{"compound": "hexagonal lanthanum(III) oxide", "space_group": "No. 164", "system": "nitrogen atom occupying an oxygen lattice site, total magnetic moment 1 μB for q = +4 and 2 μB for q = +3, metastable configuration at q = +4", "method": "DD-r2SCAN", "remark": "may be a broken-symmetry spin state; one charge is never the lowest (negative U); the host itself traps this carrier about as well", "transition level above valence band (+4/+3) [eV]": 0.70, "transition level below conduction band (+4/+3) [eV]": 5.33}
{"compound": "C-type dysprosium(III) oxide", "system": "rhodium atom occupying a dysprosium lattice site, Wyckoff 8a site, 6-fold coordinated by O, mean neighbour distance 2.28 Å", "method": "HSE", "remark": "less sure for a partly filled d or f shell; a charge may not be stable; the host's gap may be too narrow", "transition level above valence band (-2/-3) [eV]": 5.26, "transition level below conduction band (-2/-3) [eV]": 0.21, "transition level above valence band (-3/-4) [eV]": 5.39, "transition level below conduction band (-3/-4) [eV]": 0.07}
{"compound": "free-standing single layer of 1T-PtS2 with one adsorbed platinum atom", "method": "r2SCAN+rVV10 + SOC", "remark": "such values missed their lab check", "transition level above valence band (+1/0) [eV]": 0.24, "transition level below conduction band (+1/0) [eV]": 1.77, "transition level relative to the vacuum level (+1/0) [eV]": -6.36, "transition level above valence band (0/-1) [eV]": 2.04, "transition level below conduction band (0/-1) [eV]": -0.02, "transition level relative to the vacuum level (0/-1) [eV]": -4.56}
{"compound": "zinc-blende ZnSe", "space_group": "No. 216", "system": "zinc vacancy defect, total magnetic moment 0 μB for q = 0 and 1 μB for q = -1, metastable configuration at q = -1", "method": "DD-r2SCAN", "transition level above valence band (0/-1) [eV]": 0.60, "transition level below conduction band (0/-1) [eV]": 2.21}
{"compound": "cubic Sc2O3", "space_group": "Ia-3", "system": "Ce on Sc's site, on the 8a site with 6 O neighbours at a mean 2.12 Å", "method": "G0W0@r2SCAN + r2SCAN relaxation energies", "remark": "less sure for a partly filled d or f shell; the host's gap may be too narrow; not converged with the cell's size; not checked against measurements", "transition level above valence band (+1/0) [eV]": 3.58}
{"compound": "N adatom on a freestanding GaSe monolayer", "method": "r2SCAN+rVV10", "remark": "the same atoms are lower as another defect; such values missed their lab check", "transition level above valence band (+1/0) [eV]": -0.14, "transition level below conduction band (+1/0) [eV]": 2.73, "transition level relative to the vacuum level (+1/0) [eV]": -6.22, "transition level above valence band (0/-1) [eV]": 1.69, "transition level below conduction band (0/-1) [eV]": 0.90, "transition level relative to the vacuum level (0/-1) [eV]": -4.39}
{"compound": "CaF2", "space_group": "Fm-3m", "system": "Y on Ca's site next to a vacancy of Ca, in its lowest form at each charge", "method": "HSEsol", "remark": "not checked against measurements", "transition level above valence band (0/-1) [eV]": 1.47, "pressure coefficient of the transition level's height above the valence band (0/-1) [meV/GPa]": 31, "pressure coefficient of the transition level's depth below the conduction band (0/-1) [meV/GPa]": 38}
{"compound": "rhombohedral germanium monotelluride", "system": "gold interstitial", "method": "HSE", "remark": "a lower state may be missing; spin-orbit coupling matters here, and is left out; less sure for a partly filled d or f shell; this method missed its lab check", "transition level above valence band (+1/-1) [eV]": 0.46, "transition level below conduction band (+1/-1) [eV]": 0.26}
{"compound": "BN", "space_group": "F-43m", "system": "Si on B's site next to a vacancy of N, in its lowest form at each charge", "method": "DD-r2SCAN", "remark": "not checked against measurements", "transition level above valence band (+1/0) [eV]": 3.20, "pressure coefficient of the transition level's height above the valence band (+1/0) [meV/GPa]": -3, "pressure coefficient of the transition level's depth below the conduction band (+1/0) [meV/GPa]": 7}
{"compound": "BiSbTe3", "space_group": "No. 10", "system": "niobium atom occupying an antimony lattice site, alloy with an ordered atomic arrangement", "method": "r2SCAN+rVV10 with HSE06 band edges", "remark": "an unsure finite-size correction; spin-orbit coupling matters here, and is left out; less sure for a partly filled d or f shell; a charge may not be stable; this method missed its lab check", "transition level above valence band (+2/+1) [eV]": 0.20, "transition level below conduction band (+2/+1) [eV]": 0.41, "transition level above valence band (+1/0) [eV]": 0.32, "transition level below conduction band (+1/0) [eV]": 0.29, "transition level above valence band (0/-1) [eV]": 0.52, "transition level below conduction band (0/-1) [eV]": 0.08}
{"compound": "free-standing ML β-ZrNCl containing one P_Cl point defect", "method": "r2SCAN+rVV10 + SOC", "remark": "such values missed their lab check", "transition level above valence band (0/-1) [eV]": 1.82, "transition level below conduction band (0/-1) [eV]": 0.37, "transition level relative to the vacuum level (0/-1) [eV]": -5.13, "transition level above valence band (-1/-2) [eV]": 2.39, "transition level below conduction band (-1/-2) [eV]": -0.20, "transition level relative to the vacuum level (-1/-2) [eV]": -4.56}
{"compound": "baddeleyite (zirconium oxide)", "system": "carbon atom occupying an oxygen lattice site, at the O site with 3 Zr neighbors (average distance 2.09 Å), spin moment 2 μB in the +2 charge state and 1 μB in the +1 charge state, with the +2 charge state in a metastable structure", "method": "HISS", "remark": "one charge is never the lowest (negative U); this method missed its lab check", "transition level above valence band (+2/+1) [eV]": 3.40, "transition level below conduction band (+2/+1) [eV]": 2.73}